First-principles data

1. LaTi2NiPd (space group I4mm): MACE-MPA-0 (machine-learned potential) G_H 21.46 GPa, Hill-averaged Young's modulus 59.66 GPa, stiffness matrix element C11 124.9 GPa, stiffness matrix element C12 73.09 GPa, stiffness matrix element C13 77.62 GPa, stiffness matrix element C33 107.1 GPa
2. orthorhombic Al5 Fe4 Mn2 Sn1 (space group Imm2, no. 44): MACE-MPA-0 (machine-learned potential) G_H 51.30 GPa, Hill-averaged Young's modulus 131.5 GPa, highest Γ-point phonon frequency of the simulation cell 329.1 1/cm, mixing energy relative to MnFe2Sn3 and MnFe2Al3 in the Cmmm structure 11.39 meV/atom, Hill-averaged Poisson ratio 0.282, polycrystalline longitudinal elastic wave velocity v_l 5.706 km s⁻¹
3. monoclinic Nb1 Si4 Ti1 Zr2 (space group Pm, no. 6): MACE-MPA-0 (machine-learned potential) G_H 99.01 GPa, Hill-averaged Young's modulus 246.4 GPa, Hill-averaged Poisson ratio 0.244, polycrystalline longitudinal elastic wave velocity v_l 7.291 km s⁻¹, aggregate shear-wave velocity V_S 4.242 km s⁻¹, elastic Debye temperature θ_D 551.1 K
4. trigonal Ca1 F6 Li1 Sc1 (space group P3, no. 143): DFT (r2SCAN) G_H 45.60 GPa, Hill-averaged Young's modulus 118.2 GPa, stiffness matrix element C11 143.8 GPa, stiffness matrix element C12 67.20 GPa, stiffness matrix element C13 74.38 GPa
5. monoclinic Cu4 Fe2 Ge1 S8 Si1 (space group Pm, no. 6): DFT (PBEsol) G_H 32.13 GPa, Hill-averaged Young's modulus 85.91 GPa, largest atomic spin magnetic moment 3.006 Bohr magnetons, Hill-averaged Poisson ratio 0.337, polycrystalline longitudinal elastic wave velocity v_l 5.531 km s⁻¹, aggregate shear-wave velocity V_S 2.742 km s⁻¹
6. rhombohedral Ni1 Pd1 Si4 (space group R-3m, no. 166): PET-OMat-S (machine-learned potential) (remark: doubtful: it relaxed to a cell whose proportions differ from the given one's by over 8%) G_H 32.08 GPa, Hill-averaged Young's modulus 89.05 GPa, stiffness matrix element C11 184.7 GPa, stiffness matrix element C12 113.5 GPa, stiffness matrix element C13 104.1 GPa, stiffness matrix element C33 178.2 GPa
7. Rb2MgO2 (space group Ibam): BEEF-vdW G_H 11.13 GPa, Hill-averaged Young's modulus 29.88 GPa, Hill-averaged Poisson ratio 0.342, polycrystalline longitudinal elastic wave velocity v_l 3.541 km s⁻¹, aggregate shear-wave velocity V_S 1.735 km s⁻¹
8. Cd3Pd3Zn2 (space group Immm): PET-MAD-S 1.6 (machine-learned potential) G_H 33.36 GPa, Hill-averaged Young's modulus 90.67 GPa, highest Γ-point phonon frequency of the simulation cell 190.5 1/cm, Hill-averaged Poisson ratio 0.359, polycrystalline longitudinal elastic wave velocity v_l 3.890 km s⁻¹, aggregate shear-wave velocity V_S 1.825 km s⁻¹
9. orthorhombic Ga2 O6 Sb1 Sc1 (space group Pcc2, no. 27): MACE-MPA-0+D3(BJ) (machine-learned potential) G_H 26.27 GPa, Hill-averaged Young's modulus 72.27 GPa, highest Γ-point phonon frequency of the simulation cell 675.3 1/cm, Hill-averaged Poisson ratio 0.376, polycrystalline longitudinal elastic wave velocity v_l 5.014 km s⁻¹, aggregate shear-wave velocity V_S 2.238 km s⁻¹
10. tetragonal Al2 La1 Pt2 (space group I4/mmm, no. 139): MACE-MPA-0 (machine-learned potential) G_H 25.01 GPa, Hill-averaged Young's modulus 69.35 GPa, stiffness matrix element C11 127.5 GPa, stiffness matrix element C12 77.17 GPa, stiffness matrix element C13 95.35 GPa, stiffness matrix element C33 129.0 GPa
11. cubic Co1 Mn3 (space group Pm-3m, no. 221): MEAM (force field) G_H 46.95 GPa, Hill-averaged Young's modulus 128.0 GPa, stiffness matrix element C11 193.1 GPa, stiffness matrix element C12 137.2 GPa, stiffness matrix element C44 66.51 GPa, Hill-averaged Poisson ratio 0.363
12. hexagonal Be1 Rb1 Sb1 (space group P-6m2, no. 187): PET-OMAD-S (machine-learned potential) G_H 24.16 GPa, Hill-averaged Young's modulus 57.85 GPa, stiffness matrix element C11 91.10 GPa, stiffness matrix element C12 19.40 GPa, stiffness matrix element C13 7.58 GPa, stiffness matrix element C33 50.49 GPa
13. CsSbCl6 (space group R-3): DFT-LDA G_H 9.26 GPa, Hill-averaged Young's modulus 24.02 GPa, stiffness matrix element C11 34.65 GPa, stiffness matrix element C12 13.62 GPa, stiffness matrix element C13 9.36 GPa
14. monoclinic Al1 Bi1 I1 S4 Sb1 (space group Cm, no. 8): SevenNet-l3i5+D3(BJ) (machine-learned potential) G_H 16.89 GPa, Hill-averaged Young's modulus 42.52 GPa, Hill-averaged Poisson ratio 0.258
15. trigonal Ge8 Si3 Sn1 (space group P3m1, no. 156): PET-OMAD-S (machine-learned potential) G_H 39.64 GPa, Hill-averaged Young's modulus 99.17 GPa, stiffness matrix element C11 121.7 GPa, stiffness matrix element C12 41.59 GPa, stiffness matrix element C13 32.31 GPa, stiffness matrix element C33 141.7 GPa
16. Zn2SiO4 (space group I-42m): PET-OMat-S+D3(BJ) (machine-learned potential) G_H 33.28 GPa, Hill-averaged Young's modulus 90.05 GPa, stiffness matrix element C11 129.3 GPa, stiffness matrix element C12 83.80 GPa, stiffness matrix element C13 91.69 GPa, stiffness matrix element C33 124.7 GPa
17. hexagonal C3 Nb2 Ta1 (space group P-6m2, no. 187): SevenNet-l3i5 (machine-learned potential) G_H 140.0 GPa, Hill-averaged Young's modulus 363.2 GPa, stiffness matrix element C11 456.3 GPa, stiffness matrix element C12 193.8 GPa, stiffness matrix element C13 170.8 GPa, stiffness matrix element C33 751.6 GPa
18. Hf2TiN (space group Immm): PET-OMat-S (machine-learned potential) G_H 69.70 GPa, Hill-averaged Young's modulus 179.6 GPa, Hill-averaged Poisson ratio 0.288, polycrystalline longitudinal elastic wave velocity v_l 4.692 km s⁻¹, aggregate shear-wave velocity V_S 2.560 km s⁻¹, elastic Debye temperature θ_D 334.9 K
19. tetragonal Ag1 Hf1 Ir1 Sn1 (space group I-4m2, no. 119): PET-OMAD-S (machine-learned potential) (remark: doubtful: it relaxed to a cell whose proportions differ from the given one's by over 8%) G_H 23.91 GPa, Hill-averaged Young's modulus 68.40 GPa, stiffness matrix element C11 229.6 GPa, stiffness matrix element C12 100.0 GPa, stiffness matrix element C13 162.3 GPa, stiffness matrix element C33 168.2 GPa
20. hexagonal Ag3 Zr1 (space group P63/mmc, no. 194): EAM (force field) G_H 20.69 GPa, Hill-averaged Young's modulus 58.33 GPa, stiffness matrix element C11 133.8 GPa, stiffness matrix element C12 109.2 GPa, stiffness matrix element C13 72.99 GPa, stiffness matrix element C33 191.0 GPa
21. monoclinic Co1 Cu1 S2 (space group P21/m, no. 11): PET-OMat-S (machine-learned potential) G_H 35.95 GPa, Hill-averaged Young's modulus 96.02 GPa, highest Γ-point phonon frequency of the simulation cell 418.8 1/cm, Hill-averaged Poisson ratio 0.335, polycrystalline longitudinal elastic wave velocity v_l 5.500 km s⁻¹, aggregate shear-wave velocity V_S 2.737 km s⁻¹
22. NbV2S3 (space group R32): PET-OMAD-S (machine-learned potential) G_H 99.81 GPa, Hill-averaged Young's modulus 250.9 GPa, highest Γ-point phonon frequency of the simulation cell 410.4 1/cm, mixing energy relative to NbS and VS in the P-6m2 structure 30.33 meV/atom, Hill-averaged Poisson ratio 0.257, polycrystalline longitudinal elastic wave velocity v_l 7.186 km s⁻¹
23. orthorhombic Ag1 I4 Rb3 (space group Cmmm, no. 65): PET-OMat-S (machine-learned potential) G_H 3.25 GPa, Hill-averaged Young's modulus 8.19 GPa, Hill-averaged Poisson ratio 0.260, polycrystalline longitudinal elastic wave velocity v_l 1.665 km s⁻¹, aggregate shear-wave velocity V_S 0.948 km s⁻¹, elastic Debye temperature θ_D 85.12 K
24. tetragonal Ni5 Sb1 Ti1 (space group P4/mmm, no. 123): PET-OMat-S (machine-learned potential) G_H 65.86 GPa, Hill-averaged Young's modulus 172.8 GPa, stiffness matrix element C11 205.4 GPa, stiffness matrix element C12 119.1 GPa, stiffness matrix element C13 124.1 GPa, stiffness matrix element C33 233.7 GPa
25. Ti3CrN4 (space group Pm-3m): MACE-MPA-0 (machine-learned potential) G_H 124.8 GPa, Hill-averaged Young's modulus 316.2 GPa, highest Γ-point phonon frequency of the simulation cell 441.2 1/cm, Hill-averaged Poisson ratio 0.267, polycrystalline longitudinal elastic wave velocity v_l 8.318 km s⁻¹, aggregate shear-wave velocity V_S 4.689 km s⁻¹
26. monoclinic Ba1 Ca2 O6 Sr3 (space group C2/m, no. 12): DFT (PBEsol) G_H 56.77 GPa, Hill-averaged Young's modulus 141.6 GPa, highest Γ-point phonon frequency of the simulation cell 409.4 1/cm, Hill-averaged Poisson ratio 0.247, polycrystalline longitudinal elastic wave velocity v_l 5.899 km s⁻¹, aggregate shear-wave velocity V_S 3.418 km s⁻¹
27. HfTi2PtAu2Al3 (space group Amm2): SevenNet-0 (machine-learned potential) G_H 19.35 GPa, Hill-averaged Young's modulus 55.48 GPa, Hill-averaged Poisson ratio 0.433, polycrystalline longitudinal elastic wave velocity v_l 4.048 km s⁻¹, aggregate shear-wave velocity V_S 1.389 km s⁻¹, elastic Debye temperature θ_D 181.6 K
28. tetragonal Cu2 Ir1 Pt1 (space group P4mm, no. 99): PET-OMat-S (machine-learned potential) G_H 85.69 GPa, Hill-averaged Young's modulus 225.2 GPa, stiffness matrix element C11 345.8 GPa, stiffness matrix element C12 130.5 GPa, stiffness matrix element C13 167.6 GPa, stiffness matrix element C33 223.7 GPa
29. orthorhombic Hg1 Mg3 S1 Se3 (space group Amm2, no. 38): MACE-MPA-0 (machine-learned potential) G_H 17.19 GPa, Hill-averaged Young's modulus 45.92 GPa, highest Γ-point phonon frequency of the simulation cell 308.6 1/cm, Hill-averaged Poisson ratio 0.336, polycrystalline longitudinal elastic wave velocity v_l 4.095 km s⁻¹, aggregate shear-wave velocity V_S 2.034 km s⁻¹
30. MgBe3O4 (space group Cm): DFT (PBEsol) G_H 84.14 GPa, Hill-averaged Young's modulus 218.3 GPa, highest Γ-point phonon frequency of the simulation cell 870.4 1/cm, mixing energy relative to BeO and MgO in the P63mc structure 135.2 meV/atom, Hill-averaged Poisson ratio 0.297, polycrystalline longitudinal elastic wave velocity v_l 9.934 km s⁻¹
31. orthorhombic C1 N1 Ru2 W2 (space group Imm2, no. 44): PET-OMAD-S (machine-learned potential) G_H 117.6 GPa, Hill-averaged Young's modulus 313.6 GPa, Hill-averaged Poisson ratio 0.333, polycrystalline longitudinal elastic wave velocity v_l 5.806 km s⁻¹, aggregate shear-wave velocity V_S 2.903 km s⁻¹, elastic Debye temperature θ_D 425.6 K
32. orthorhombic Al3 As1 B1 Sb3 (space group Amm2, no. 38): DFT (PBEsol) G_H 37.90 GPa, Hill-averaged Young's modulus 95.39 GPa, highest Γ-point phonon frequency of the simulation cell 526.3 1/cm, mixing energy relative to Al3BSb4 and Al3BAs4 in the Amm2 structure -39.93 meV/atom, Hill-averaged Poisson ratio 0.259, Vickers hardness predicted by an empirical model 5.723 GPa